First-principles data

* cubic FeRuRhGe (space group F-43m): DFT (r2SCAN) magnetic moment per atom 1.16 μB/atom